Simulation summary

When isolated Fe atom on defective free-standing ML 1H-WSe2 (one V_Se, upper Se sublayer) (adsorption geometry, approach from the underside) is calculated with r²SCAN+rVV10 (remark: this method missed its lab check), the out-of-plane position relative to the sheet center plane is -3.04 Å.
When one K adatom on free-standing monolayer 1T-PtSe2 with one Pt vacancy (at the site where it settles coming from above) is calculated with r²SCAN+rVV10 (remark: this method missed its lab check), the out-of-plane position relative to the sheet center plane is 3.59 Å.
When single Ag atom on free-standing ML 1H-WSe2 with an in-plane Se divacancy, both vacancies in the top face at adjacent sites (adsorption geometry, approach from the underside) is calculated with r²SCAN+rVV10 (remark: this method missed its lab check), the out-of-plane position relative to the sheet center plane is -3.61 Å.
When one Na atom on free-standing monolayer 1T-TiS2 with one S vacancy in the upper face (at the transition state for passing through) is calculated with r²SCAN+rVV10, the out-of-plane position relative to the sheet center plane is -0.48 Å, the Bader charge of Na is 0.80 e, the Hirshfeld atomic spin moment, Na is 0.01 μB, the net spin magnetization is 3 μB, the minimum Na–S distance is 2.42 Å and the minimum Na–Ti distance is 2.59 Å.
We ran r²SCAN+rVV10 on one Mn atom on free-standing monolayer 1H-WSe2 with one W vacancy (where it lands from above) (remark: this method missed its lab check) and found that its out-of-plane position relative to the sheet center plane is 0.06 Å.
When one Y atom on free-standing monolayer 1H-WS2 with one S vacancy in the upper face (where it lands from below) is calculated with r²SCAN+rVV10 (remark: this method missed its lab check), the out-of-plane position relative to the sheet center plane is -3.39 Å.
We ran r²SCAN+rVV10 on single Ni atom on free-standing ML 1H-WS2 with an in-plane S divacancy, both vacancies in the top face at adjacent sites (at the transition state for crossing the sheet) and found that its out-of-plane position relative to the sheet center plane is -0.62 Å, its Bader charge of Ni is 0.03 e, its Hirshfeld atomic spin moment, Ni is 0.00 μB, its net spin magnetization is 0 μB, its minimum Ni–S distance is 2.08 Å and its minimum Ni–W distance is 2.19 Å.
When single Cs atom on free-standing monolayer 1H-MoS2 with one S of the top layer substituted by O (adsorption geometry, approach from the underside) is calculated with r²SCAN+rVV10 (remark: this method missed its lab check), the out-of-plane position relative to the sheet center plane is -4.42 Å.
When one Ag atom on free-standing monolayer 1H-TaS2 with one S vacancy in the upper face (where it lands from above) is calculated with rev-vdW-DF2 (remark: the same calculation in r2SCAN+rVV10 missed its lab check), the out-of-plane position relative to the sheet center plane is 1.90 Å.
When single Na atom on free-standing monolayer 1H-MoTe2 with one Te of the top layer substituted by O (at the transition state for crossing the sheet) is calculated with r²SCAN+rVV10 (remark: a lower path may be missing), the out-of-plane position relative to the sheet center plane is -1.28 Å, the Bader charge of Na is 0.77 e, the Hirshfeld atomic spin moment, Na is 0.01 μB, the net spin magnetization is 1 μB, the minimum Na–Te distance is 2.57 Å and the minimum Na–Mo distance is 2.80 Å.
We ran r²SCAN+rVV10 on one Cr atom on free-standing monolayer 1H-WSe2 with one Se vacancy in the upper face (at the transition state for passing through) and found that its out-of-plane position relative to the sheet center plane is -0.93 Å, its Bader charge of Cr is 0.84 e, its Hirshfeld atomic spin moment, Cr is 2.02 μB, its net spin magnetization is 2 μB, its minimum Cr–Se distance is 2.31 Å and its minimum Cr–W distance is 2.36 Å.
We ran r²SCAN+rVV10 on single Hf atom on freestanding 1T-ZrS2 monolayer with one S vacancy in the top S layer (adsorption geometry, approach from the underside) (remark: this method missed its lab check) and found that its out-of-plane position relative to the sheet center plane is -2.17 Å.